Simulation summary

Compound	Symmetry	Functional	Theoretical E_g [eV]
orthorhombic intermetallic NiAl2	Cmmm	PBEsol+DMFT	0.00